DFT results

formula  space group  functional  remark  mixing energy relative to Sc5Sb4Se and Sc5As4Se in the I4/m structure [meV per atom]
Sc10SbAs7Se2  Pm  DFT (LDA)  doubtful: it includes the strain energy of another functional's geometry  13.38
Sc10Sb5As3Se2  Pm  r²SCAN+SOC  doubtful: it includes the strain energy of another functional's geometry  24.85
Sc10Sb3As5Se2  Pm, no. 6  DFT (LDA)  doubtful: it includes the strain energy of another functional's geometry  26.33